Computed values

subsurface interstitial C under the Mo(111) surface, 1.9 C atoms/nm², most stable site 2.15 to 4.3 Å deep by rev-vdW-DF2 => perpendicular height of carbon measured from the outermost atoms of the clean surface -4.25 Å, C–Mo nearest-neighbour distance 1.96 Å, C Bader charge -1.40 e
the transition state for diffusion of C into the Sc-terminated ScSi(010) surface, axes c < a < b, 1.7 C atoms/nm², between its most stable site up to 2.15 Å deep and that 2.15 to 4.3 Å deep by rev-vdW-DF2 => perpendicular height of carbon measured from the outermost atoms of the clean surface -2.18 Å, C–Si nearest-neighbour distance 1.84 Å, C–Sc nearest-neighbour distance 2.16 Å, C Bader charge -2.23 e